DFT results

## 4H-SiC, F$_\text{C}$, 4H, C(h) site, q = -1, F off-site after relaxation, no phonon-carrier scattering, n$_{def}$ = 1e20 cm⁻³
r2SCAN + T-matrix and Boltzmann transport results
remark: this method missed its lab check on dopants that give free carriers
average phonon-defect scattering rate at 2 THz due to the mass difference only: 0.0044 ns⁻¹
average phonon-defect scattering rate at 3 THz due to the mass difference only: 0.023 ns⁻¹
average phonon-defect scattering rate at 4 THz due to the mass difference only: 0.075 ns⁻¹
average phonon-defect scattering rate at 6 THz due to the mass difference only: 0.44 ns⁻¹
average phonon-defect scattering rate at 8 THz due to the mass difference only: 2.4 ns⁻¹
average phonon-defect scattering rate at 12 THz due to the mass difference only: 2.5 ns⁻¹